Crystal  Space group  Case  Functional  Remark  Result  observed
ZrTi2PtSi4  Pm  -  r2SCAN meta-GGA  -  theoretical energy gap 0.00 eV  -
In3BSb4  R-3m  at 6 GPa  DFT-LDA  -  N(E) within ~0.2 eV of EF 0.482 states/eV per atom  -
orthorhombic Ti2MnPt2CoAl2  C222, orthorhombic  P-4m2 ordering  DFT (PBEsol)  -  average volume per atom 13.5 Å3/atom  -
cubic magnesium telluride  F-43m, cubic  +1% biaxial strain parallel to (110)  DFT (PBEsol)  without LO-TO splitting  maximum zone-center phonon frequency (no LO-TO splitting) 236 cm-1  unstrained MgTe (phase not stated): zone-centre TO phonon = 235 cm⁻¹ (300 K, Raman spectroscopy)
monoclinic Hf4Zn2Ga5  P2/m, monoclinic  -  HSE06 hybrid DFT  -  formation enthalpy -0.39 eV atom⁻¹  -
CaRhCoP2  I-4m2  at 8 GPa  DFT (PBEsol)  -  N(E) within ~0.2 eV of EF 0.648 states/eV per atom; maximum local spin moment 0.000 μ_B  -
monoclinic HfZrGa2  C2, monoclinic  -4.5% biaxial strain parallel to (100), zero out-of-plane strain  r2SCAN meta-GGA  -  N(E) within ~0.4 eV of EF 0.509 states/eV per atom; strain energy Es 82.62 meV/atom; average in-plane stress (σxx + σyy)/2 (tensile > 0) -17.04 GPa  -
monoclinic La4PtPS2  P2/m, monoclinic  -  r2SCAN meta-GGA  -  N(E) within ~0.2 eV of EF 0.696 states/eV per atom  -
monoclinic C5H13Cl3N2Mg  P21, monoclinic  -  LAK  doubtful: it includes the strain energy of another functional's geometry  formation enthalpy -0.57 eV atom⁻¹  -
MnFeGa  Pnma  -  DFT (PBEsol)  -  frequency of the lowest Γ-point optical mode (negative values denote imaginary frequencies) 80.59 cm-1  -
monoclinic C7H6As2  P21, monoclinic  using the C7H6P2 cell parameters  r2SCAN+rVV10  doubtful  mh* (harmonic average over directions) 2.041 mₑ  -
tetragonal ScVIr6  P4/mmm, tetragonal  [100]–[001] shear strain: +0.75%  DFT-LDA  -  N(E) within ~0.2 eV of EF 0.782 states/eV per atom  -
monoclinic C10H8N2  P21/c, monoclinic  +3% [001] uniaxial strain  rSCAN  doubtful  conduction-band effective mass 6.46 mₑ  -
monoclinic PdPt2Ni4  C2/m, monoclinic  -  PBEsol+DMFT  -  largest long-lived d-shell local moment in the paramagnetic state 0.403 μ_B; largest instantaneous d-shell magnetic moment 1.056 μ_B; QP mass enhancement 2.012  -
marcasite ferrous disulfide  Pnnm, orthorhombic  under uniaxial strain of +2.4% in the [010] direction, other dimensions fixed  DFT (PBEsol)  doubtful  mh* (harmonic average over directions) 0.908 mₑ  -
tetragonal cadmium diarsenide  I4122, tetragonal  -1% biaxial strain parallel to (110)  r2SCAN+D3(BJ)  -  onset of the high-absorption region (α ≥ 10/μm) 1.907 eV; power reflection coefficient at 589 nm 43.27 %; RI at 589 nm 4.699; k (589 nm) 0.810; RI at 193 nm 1.301; k (193 nm) 2.267  -